First-principles data

Compound	Space group	Case	Functional	Result
Mg4Zn7Al10	P-3	-	r2SCAN	formation energy per atom 0.0 eV/atom
Mg3Co4ZnSnGe3	P4/nmm	-	r2SCAN	formation energy per atom -0.1 eV/atom
TiRu2OsAl2	Pmma	-	r2SCAN	net magnetization 0.0 μ_B/atom
(100) RhHg2 surface	P4/mmm	-	r²SCAN+rVV10	surface energy σ 1.2 J/m2
Mg3Sc2GeS4	C2/m	-	r2SCAN	formation energy per atom -1.5 eV/atom
FeCo2Pt	P4/mmm	-	r2SCAN	volume 12 A^3/atom
(010) NiSi3 surface	P21/m	no spin	r²SCAN+rVV10	surface energy σ 1.3 J/m2
SrPdAs	P63/mmc	-	r²SCAN+rVV10	net magnetization 0.0 μ_B/atom
α-MnMoO4	C2/m	-	r²SCAN+U	net magnetization 0.0 μ_B/atom
La3BiO6	Ia-3	-	r2SCAN	formation energy per atom -3.1 eV/atom
(111) Co2TaGe surface	I4/mmm	-	r2SCAN	surface energy σ 2.1 J/m2
Au2Zn	P-3m1	(10-10) surface	r2SCAN	surface energy σ 0.8 J/m2
PbSn(PO4)2	P21/c	-	r²SCAN+rVV10	formation energy per atom -2.2 eV/atom
Ta3SbO9	Pnma	-	HSE06	computed band gap 3.4 eV
CoAl3Si2O10	Pca21	-	r2SCAN	calculated density 3.59 g cm⁻³; energy above the convex hull of competing phases 40 meV per atom; cohesive energy 6.18 eV/atom
alpha-ZrMo2O8	-	-	r²SCAN+rVV10	modulus of rigidity (G) 18 GPa; Young's modulus (Y) 46 GPa